palmierite-type Ba$_3$V$_2$O$_8$, temperature: 600
functional: Boltzmann equation in r2SCAN+U
average frequency-normalised phonon broadening at 600 K from r2SCAN+U Boltzmann transport calculations: 19.13 %